formula; space group; system; method; configurational energy relative to the ordered P3m1 structure containing 0% unlike pairs [meV/atom]
W2SSe2Te; P3m1, trigonal; P3m1 atomic arrangement with 10% mixed pairs; PET-MAD-S 1.6+D3(BJ) (machine-learned potential); 2.017